Simulation summary

When W_{Ga} in zincblende gallium arsenide (ground-state structure at each charge state q) is calculated with HSE06 (remark: the spin is unsure; a charge isn't stable at this strain), the thermodynamic transition level ε(0/-1) relative to the valence band maximum at a hydrostatic volumetric strain of +1.5% is 1.333 eV, the charge transition level ε(0/-1) relative to the VBM at +2% biaxial strain in the (001) plane, most favorable defect orientation is 1.219 eV, the thermodynamic transition level (0/-1) relative to the valence band maximum, uniaxial stress along [110] giving -1% strain, energetically preferred orientation is 1.279 eV and the thermodynamic transition level (0/-1) relative to the valence band maximum, uniaxial stress along [110] giving +1% strain, energetically preferred orientation is 1.303 eV.